{"compound": "a Si dangling bond (backed by two N and one O) near the interface of Si2N2O on Si(001)", "system": "3.4 Å into the amorphous Si2N2O from interface 2, total charge 0, reaction: Si-H + HF → Si-F + H2", "method": "r²SCAN", "remark": "one path at one site in one model; the reactants have a lower arrangement; only H's modes are counted; not checked against measurements", "zero-point correction to the forward barrier (with hydrogen) [eV]": -0.123, "zero-point correction to the forward barrier (with deuterium) [eV]": -0.087, "zero-point correction to the reverse barrier (with hydrogen) [eV]": 0.060, "zero-point correction to the reverse barrier (with deuterium) [eV]": 0.043, "zero-point correction to the reaction energy (with hydrogen) [eV]": -0.184, "zero-point correction to the reaction energy (with deuterium) [eV]": -0.130}
{"compound": "O vacancy in the vicinity of the a-InGaZnO4/a-HfO2 interface", "system": "0.5 Å into the amorphous InGaZnO4 from interface 2, total charge 0, reaction: the O vacancy + H2 → 2 H on its cations", "method": "r²SCAN", "remark": "one path at one site in one model; the H2 is bound to the site; the start is hardly a minimum; the reactants have a lower arrangement; only H's modes are counted, with one too many at the saddle; not checked against measurements", "zero-point correction to the forward barrier (with hydrogen) [eV]": -0.052, "zero-point correction to the forward barrier (with deuterium) [eV]": -0.037, "zero-point correction to the reverse barrier (with hydrogen) [eV]": -0.003, "zero-point correction to the reverse barrier (with deuterium) [eV]": -0.002, "zero-point correction to the reaction energy (with hydrogen) [eV]": -0.049, "zero-point correction to the reaction energy (with deuterium) [eV]": -0.035}
{"compound": "N3≡Si• dangling bond near the Si3N4/Al0.25Ga0.75N polar-face interfaces", "system": "5.1 Å into the amorphous Si3N4 from interface 2, the N face, (000-1), of Al0.25Ga0.75N against Si3N4, total charge 0, reaction: Si• + H2 → Si-H + H", "method": "r²SCAN", "remark": "one path at one site in one model; only H's modes are counted; not checked against measurements", "zero-point correction to the forward barrier (with hydrogen) [eV]": -0.133, "zero-point correction to the forward barrier (with deuterium) [eV]": -0.094, "zero-point correction to the reverse barrier (with hydrogen) [eV]": -0.052, "zero-point correction to the reverse barrier (with deuterium) [eV]": -0.037, "zero-point correction to the reaction energy (with hydrogen) [eV]": -0.082, "zero-point correction to the reaction energy (with deuterium) [eV]": -0.058}
{"compound": "N dangling bond bonded to three Ga, close to the interface of SiO2 on polar GaN faces", "system": "1.0 Å into the GaN from interface 2, the N face, (000-1), of GaN against SiO2, total charge 0, reaction: N• + H2 → N-H + H", "method": "r²SCAN", "remark": "one path at one site in one model; the reactants have a lower arrangement; the products have a lower arrangement; only H's modes are counted; not checked against measurements", "zero-point correction to the forward barrier (with hydrogen) [eV]": -0.090, "zero-point correction to the forward barrier (with deuterium) [eV]": -0.064, "zero-point correction to the reverse barrier (with hydrogen) [eV]": -0.057, "zero-point correction to the reverse barrier (with deuterium) [eV]": -0.040, "zero-point correction to the reaction energy (with hydrogen) [eV]": -0.033, "zero-point correction to the reaction energy (with deuterium) [eV]": -0.023}
{"compound": "regular Al-Sn bond near the interface of amorphous Al2O3 on SnO(001)", "system": "0.7 Å into the SnO from interface 1, total charge 0, reaction: Al-Sn + H2 → Al-H + H-Sn", "method": "r2SCAN+rVV10", "remark": "one path at one site in one model; the reactants have a lower arrangement; only H's modes are counted; not checked against measurements", "zero-point correction to the forward barrier (with hydrogen) [eV]": -0.041, "zero-point correction to the forward barrier (with deuterium) [eV]": -0.029, "zero-point correction to the reverse barrier (with hydrogen) [eV]": -0.064, "zero-point correction to the reverse barrier (with deuterium) [eV]": -0.045, "zero-point correction to the reaction energy (with hydrogen) [eV]": 0.023, "zero-point correction to the reaction energy (with deuterium) [eV]": 0.016}
{"compound": "O vacancy near the SiO2/Si0.75Ge0.25(001) interface, Si0.75Ge0.25 coherently strained to Si", "system": "2.0 Å into the amorphous SiO2 from interface 1, total charge 0, reaction: Si-Si + H2O → Si-OH + H-Si", "method": "r²SCAN", "remark": "one path at one site in one model; only H's modes are counted, with one too many at the saddle; not checked against measurements", "zero-point correction to the forward barrier (with hydrogen) [eV]": -0.148, "zero-point correction to the forward barrier (with deuterium) [eV]": -0.105, "zero-point correction to the reverse barrier (with hydrogen) [eV]": -0.049, "zero-point correction to the reverse barrier (with deuterium) [eV]": -0.035, "zero-point correction to the reaction energy (with hydrogen) [eV]": -0.099, "zero-point correction to the reaction energy (with deuterium) [eV]": -0.070}
{"compound": "an O dangling bond (backed by one Si) near the interface of SiO2 on the polar faces of 4H-SiC", "system": "3.3 Å into the amorphous SiO2 from interface 1, the Si face, (0001), of 4H-SiC against SiO2, total charge 0, reaction: O-H → bare O + H on a nearby anion", "method": "r²SCAN", "remark": "one path at one site in one model; the products have a lower arrangement; only H's modes are counted, with one too many at the saddle; not checked against measurements", "zero-point correction to the forward barrier (with hydrogen) [eV]": -0.069, "zero-point correction to the forward barrier (with deuterium) [eV]": -0.049, "zero-point correction to the reverse barrier (with hydrogen) [eV]": -0.075, "zero-point correction to the reverse barrier (with deuterium) [eV]": -0.053, "zero-point correction to the reaction energy (with hydrogen) [eV]": 0.006, "zero-point correction to the reaction energy (with deuterium) [eV]": 0.004}
{"compound": "O-vacancy center near the dielectric/semiconductor interface of HfO2/SiO2/s-Si0.75Ge0.25(001) (strained to Si)", "system": "0.3 Å into the Si0.75Ge0.25 from interface 1, the upper (001) face of Si0.75Ge0.25 against SiO2, total charge 0, reaction: Si-Si + NH3 → Si-NH2 + H-Si", "method": "r²SCAN", "remark": "one path at one site in one model; only H's modes are counted; not checked against measurements", "zero-point correction to the forward barrier (with hydrogen) [eV]": -0.197, "zero-point correction to the forward barrier (with deuterium) [eV]": -0.139, "zero-point correction to the reverse barrier (with hydrogen) [eV]": -0.060, "zero-point correction to the reverse barrier (with deuterium) [eV]": -0.043, "zero-point correction to the reaction energy (with hydrogen) [eV]": -0.136, "zero-point correction to the reaction energy (with deuterium) [eV]": -0.096}
{"compound": "an O vacancy near the interface of amorphous SiO2 on amorphous InGaZnO4 (model 2)", "system": "0.5 Å into the amorphous InGaZnO4 from interface 2, total charge 0, reaction: among the atoms of the O vacancy + H2, a step that breaks In-Si, Zn-O and H-H and forms In-O, In-O, In-O, In-H, Zn-O, Zn-O and Si-H", "method": "r²SCAN", "remark": "one path at one site in one model; a more direct path may be much lower; only H's modes are counted; not checked against measurements", "zero-point correction to the forward barrier (with hydrogen) [eV]": -0.045, "zero-point correction to the forward barrier (with deuterium) [eV]": -0.032, "zero-point correction to the reverse barrier (with hydrogen) [eV]": -0.064, "zero-point correction to the reverse barrier (with deuterium) [eV]": -0.045, "zero-point correction to the reaction energy (with hydrogen) [eV]": 0.019, "zero-point correction to the reaction energy (with deuterium) [eV]": 0.013}
{"compound": "a Si dangling bond (backed by three O) near the interface of nitrided SiO2 on Si(001)", "system": "5.8 Å into the amorphous SiO2 from interface 1, total charge 0, reaction: Si• + H2 → Si-H + H", "method": "r²SCAN", "remark": "one path at one site in one model; only H's modes are counted; the same calculation in HSE06 missed its lab check", "zero-point correction to the forward barrier (with hydrogen) [eV]": -0.164, "zero-point correction to the forward barrier (with deuterium) [eV]": -0.116, "zero-point correction to the reverse barrier (with hydrogen) [eV]": -0.058, "zero-point correction to the reverse barrier (with deuterium) [eV]": -0.041, "zero-point correction to the reaction energy (with hydrogen) [eV]": -0.107, "zero-point correction to the reaction energy (with deuterium) [eV]": -0.075}
{"compound": "Si dangling bond back-bonded to three Si atoms near the Al2O3/Si(001) interface", "system": "0.5 Å into the Si from interface 2, the lower (001) face of Si against Al2O3, total charge 0, reaction: Si• + HF → Si-F + H", "method": "r²SCAN", "remark": "one path at one site in one model; the released atom ends up bonded, not free; an end point may not be fully relaxed; more than one step, with one saddle converged; the path dips below its end; the products have a lower arrangement; only H's modes are counted, with one too many at the saddle; not checked against measurements", "zero-point correction to the forward barrier (with hydrogen) [eV]": -0.148, "zero-point correction to the forward barrier (with deuterium) [eV]": -0.105, "zero-point correction to the reverse barrier (with hydrogen) [eV]": -0.047, "zero-point correction to the reverse barrier (with deuterium) [eV]": -0.033, "zero-point correction to the reaction energy (with hydrogen) [eV]": -0.101, "zero-point correction to the reaction energy (with deuterium) [eV]": -0.071}
{"compound": "O vacancy in the vicinity of the a-In2O3/a-HfO2 interface", "system": "0.7 Å into the amorphous HfO2 from interface 2, total charge +1, reaction: H in the O vacancy → the vacancy + H on a nearby anion", "method": "r²SCAN", "remark": "one path at one site in one model; may include a change elsewhere in the stack; only H's modes are counted; not checked against measurements", "zero-point correction to the forward barrier (with hydrogen) [eV]": -0.078, "zero-point correction to the forward barrier (with deuterium) [eV]": -0.055, "zero-point correction to the reverse barrier (with hydrogen) [eV]": -0.182, "zero-point correction to the reverse barrier (with deuterium) [eV]": -0.129, "zero-point correction to the reaction energy (with hydrogen) [eV]": 0.104, "zero-point correction to the reaction energy (with deuterium) [eV]": 0.074}
{"compound": "an O vacancy near the interface of HfO2/SiO2 on Si(001)", "system": "0.3 Å into the Si from interface 1, the upper (001) face of Si against SiO2, total charge 0, reaction: among the atoms of Si-Si + HCl, a step that breaks Si-Si, Hf-Cl and O-H and forms Si-H, Si-Cl and Si-H", "method": "r²SCAN", "remark": "one path at one site in one model; a more direct path may be much lower; an end point may not be fully relaxed; more than one step, with one saddle converged; the path dips below its end; only H's modes are counted; not checked against measurements", "zero-point correction to the forward barrier (with hydrogen) [eV]": -0.145, "zero-point correction to the forward barrier (with deuterium) [eV]": -0.102, "zero-point correction to the reverse barrier (with hydrogen) [eV]": -0.074, "zero-point correction to the reverse barrier (with deuterium) [eV]": -0.052, "zero-point correction to the reaction energy (with hydrogen) [eV]": -0.071, "zero-point correction to the reaction energy (with deuterium) [eV]": -0.050}
{"compound": "an O vacancy near the interface of amorphous Al2O3 on amorphous InGa3Zn2O8", "system": "1.3 Å into the amorphous Al2O3 from interface 2, total charge +2, reaction: H in the O vacancy + H on a nearby anion → the vacancy + H2", "method": "r²SCAN", "remark": "one path at one site in one model; the reactants have a lower arrangement; only H's modes are counted, with one too many at the saddle; not checked against measurements", "zero-point correction to the forward barrier (with hydrogen) [eV]": -0.093, "zero-point correction to the forward barrier (with deuterium) [eV]": -0.066, "zero-point correction to the reverse barrier (with hydrogen) [eV]": 0.022, "zero-point correction to the reverse barrier (with deuterium) [eV]": 0.015, "zero-point correction to the reaction energy (with hydrogen) [eV]": -0.115, "zero-point correction to the reaction energy (with deuterium) [eV]": -0.081}
{"compound": "As DB with one Al, one Ga and one In back bond near the Al2O3/As-terminated In0.5Ga0.5As(001) interface", "system": "1.0 Å into the In0.5Ga0.5As from interface 2, the lower As-terminated (001) face of In0.5Ga0.5As against Al2O3, total charge 0, reaction: As• + NH3 → As-NH2 + H", "method": "r²SCAN", "remark": "one path at one site in one model; the bonds that change differ from those named; the released atom ends up bonded, not free; only H's modes are counted; not checked against measurements", "zero-point correction to the forward barrier (with hydrogen) [eV]": -0.211, "zero-point correction to the forward barrier (with deuterium) [eV]": -0.150, "zero-point correction to the reverse barrier (with hydrogen) [eV]": -0.081, "zero-point correction to the reverse barrier (with deuterium) [eV]": -0.057, "zero-point correction to the reaction energy (with hydrogen) [eV]": -0.131, "zero-point correction to the reaction energy (with deuterium) [eV]": -0.093}
{"compound": "O vacancy in the vicinity of the a-SiO2/a-ZrO2 interface", "system": "5.6 Å into the amorphous ZrO2 from interface 1, total charge +1, reaction: H in the O vacancy → the vacancy + H on a nearby anion", "method": "r²SCAN", "remark": "one path at one site in one model; the products have a lower arrangement; only H's modes are counted; not checked against measurements", "zero-point correction to the forward barrier (with hydrogen) [eV]": -0.055, "zero-point correction to the forward barrier (with deuterium) [eV]": -0.039, "zero-point correction to the reverse barrier (with hydrogen) [eV]": -0.143, "zero-point correction to the reverse barrier (with deuterium) [eV]": -0.101, "zero-point correction to the reaction energy (with hydrogen) [eV]": 0.089, "zero-point correction to the reaction energy (with deuterium) [eV]": 0.063}
{"compound": "O vacancy in the vicinity of the a-InGaZn4O7/a-HfO2 interface", "system": "0.2 Å into the amorphous HfO2 from interface 1, total charge +2, reaction: H in the O vacancy + H on a nearby anion → the vacancy + H2", "method": "r²SCAN", "remark": "one path at one site in one model; only H's modes are counted; not checked against measurements", "zero-point correction to the forward barrier (with hydrogen) [eV]": -0.120, "zero-point correction to the forward barrier (with deuterium) [eV]": -0.085, "zero-point correction to the reverse barrier (with hydrogen) [eV]": -0.038, "zero-point correction to the reverse barrier (with deuterium) [eV]": -0.027, "zero-point correction to the reaction energy (with hydrogen) [eV]": -0.081, "zero-point correction to the reaction energy (with deuterium) [eV]": -0.057}
{"compound": "Si dangling bond with back-bonds to two Si and one Ge near the interface between the HfO2/SiO2 bilayer and Si0.5Ge0.5(001) pseudomorphic to Si", "system": "0.5 Å into the Si0.5Ge0.5 from interface 1, the upper (001) face of Si0.5Ge0.5 against SiO2, total charge 0, reaction: Si• + H2 → Si-H + H", "method": "r²SCAN", "remark": "one path at one site in one model; the bonds that change differ from those named; the released atom ends up bonded, not free; only H's modes are counted; the same calculation in HSE06 missed its lab check", "zero-point correction to the forward barrier (with hydrogen) [eV]": -0.144, "zero-point correction to the forward barrier (with deuterium) [eV]": -0.102, "zero-point correction to the reverse barrier (with hydrogen) [eV]": -0.169, "zero-point correction to the reverse barrier (with deuterium) [eV]": -0.120, "zero-point correction to the reaction energy (with hydrogen) [eV]": 0.025, "zero-point correction to the reaction energy (with deuterium) [eV]": 0.018}
{"compound": "a regular Hf-O bond near the interface of amorphous HfO2 on amorphous InGa3Zn2O8", "system": "3.0 Å into the amorphous HfO2 from interface 1, total charge 0, reaction: Hf-O + H2 → Hf-H + H-O", "method": "r²SCAN", "remark": "one path at one site in one model; the reactants have a lower arrangement; the products have a lower arrangement; only H's modes are counted; not checked against measurements", "zero-point correction to the forward barrier (with hydrogen) [eV]": -0.082, "zero-point correction to the forward barrier (with deuterium) [eV]": -0.058, "zero-point correction to the reverse barrier (with hydrogen) [eV]": -0.131, "zero-point correction to the reverse barrier (with deuterium) [eV]": -0.093, "zero-point correction to the reaction energy (with hydrogen) [eV]": 0.049, "zero-point correction to the reaction energy (with deuterium) [eV]": 0.034}
{"compound": "N3≡Ga• dangling bond near the SiO2/Al0.25Ga0.75N polar-face interfaces", "system": "0.6 Å into the Al0.25Ga0.75N from interface 1, the metal face, (0001), of Al0.25Ga0.75N against SiO2, total charge 0, reaction: Ga• + H2 → Ga-H + H", "method": "r²SCAN", "remark": "one path at one site in one model; the H2 is bound to the site; the released atom ends up bonded, not free; only H's modes are counted; not checked against measurements", "zero-point correction to the forward barrier (with hydrogen) [eV]": -0.167, "zero-point correction to the forward barrier (with deuterium) [eV]": -0.118, "zero-point correction to the reverse barrier (with hydrogen) [eV]": -0.218, "zero-point correction to the reverse barrier (with deuterium) [eV]": -0.154, "zero-point correction to the reaction energy (with hydrogen) [eV]": 0.051, "zero-point correction to the reaction energy (with deuterium) [eV]": 0.036}
{"compound": "a Ge dangling bond (backed by two Ge and one O) near the interface of SiO2 on Ge(001)", "system": "0.6 Å into the Ge from interface 1, total charge +1, reaction: Ge-H + H on an anion → bare Ge + H2", "method": "r²SCAN", "remark": "one path at one site in one model; a route with other bond changes is lower; only H's modes are counted, with one too many at the saddle; not checked against measurements", "zero-point correction to the forward barrier (with hydrogen) [eV]": -0.100, "zero-point correction to the forward barrier (with deuterium) [eV]": -0.071, "zero-point correction to the reverse barrier (with hydrogen) [eV]": -0.010, "zero-point correction to the reverse barrier (with deuterium) [eV]": -0.007, "zero-point correction to the reaction energy (with hydrogen) [eV]": -0.090, "zero-point correction to the reaction energy (with deuterium) [eV]": -0.063}
{"compound": "O vacancy near the interface of orthorhombic HfO2(100) on amorphous SiO2", "system": "0.7 Å into the orthorhombic HfO2 from interface 1, total charge +1, reaction: H in the O vacancy → the vacancy + H on a nearby anion", "method": "r²SCAN", "remark": "one path at one site in one model; only H's modes are counted; not checked against measurements", "zero-point correction to the forward barrier (with hydrogen) [eV]": 0.032, "zero-point correction to the forward barrier (with deuterium) [eV]": 0.023, "zero-point correction to the reverse barrier (with hydrogen) [eV]": -0.069, "zero-point correction to the reverse barrier (with deuterium) [eV]": -0.049, "zero-point correction to the reaction energy (with hydrogen) [eV]": 0.101, "zero-point correction to the reaction energy (with deuterium) [eV]": 0.071}
{"compound": "nitrogen dangling bond with two Ga and one Al back-bond neighbors near the interface between Al2O3 and Al0.25Ga0.75N(0001)", "system": "1.1 Å into the Al0.25Ga0.75N from interface 2, the N face, (000-1), of Al0.25Ga0.75N against Al2O3, total charge 0, reaction: N-H + H′2 → N-H′ + HH′", "method": "r²SCAN", "remark": "one path at one site in one model; only H's modes are counted; not checked against measurements", "zero-point correction to the forward barrier (with hydrogen) [eV]": -0.140, "zero-point correction to the forward barrier (with deuterium) [eV]": -0.099, "zero-point correction to the reverse barrier (with hydrogen) [eV]": -0.139, "zero-point correction to the reverse barrier (with deuterium) [eV]": -0.099, "zero-point correction to the reaction energy (with hydrogen) [eV]": 0.000, "zero-point correction to the reaction energy (with deuterium) [eV]": 0.000}
{"compound": "(Si2Ga)≡N• dangling bond near the Si3N4/polar GaN interfaces", "system": "1.4 Å into the amorphous Si3N4 from interface 1, the Ga face, (0001), of GaN against Si3N4, total charge 0, reaction: N• + H2 → N-H + H", "method": "r²SCAN", "remark": "one path at one site in one model; only H's modes are counted; not checked against measurements", "zero-point correction to the forward barrier (with hydrogen) [eV]": -0.086, "zero-point correction to the forward barrier (with deuterium) [eV]": -0.061, "zero-point correction to the reverse barrier (with hydrogen) [eV]": -0.061, "zero-point correction to the reverse barrier (with deuterium) [eV]": -0.043, "zero-point correction to the reaction energy (with hydrogen) [eV]": -0.025, "zero-point correction to the reaction energy (with deuterium) [eV]": -0.018}